Compound; Symmetry; Functional; Single-crystal elastic constant C33 [GPa]; Single-crystal elastic constant C44 [GPa]; Hill-averaged Poisson ratio; Longitudinal wave speed c_L in a polycrystal [km/s]; Polycrystalline transverse sound velocity [km/s]; Θ_D (elastic) [K]
Ti4Al3; P6/mmm; PBEsol; 235.9; 90.40; 0.185; 7.886; 4.903; 639.9